Computed values

* alpha-LiGaO2 (space group R-3m), (11-20) surface, 8.7 Å film: PBE E_vac − E_VBM 5.98 eV
* wurtzite AlN (space group P63mc), (10-10) surface, 8.1 Å film: PBEsol+D3(BJ) E_vac − E_VBM 5.68 eV [measured: AlN (P63mc): ionisation energy 9.5 eV (air-exposed epitaxial film, unchanged after sputter and anneal, synchrotron ARUPS)]